With DFT-HSE06, we obtain for Cs2RbNbOF5 (100) in I4mm, #107 (film thickness 13.3 Å) a workfunction of 1.73 eV.
With DFT (LDA), we obtain for CaRuP (100) in P4/nmm, #129 (film thickness 12.1 Å) a workfunction of 3.26 eV.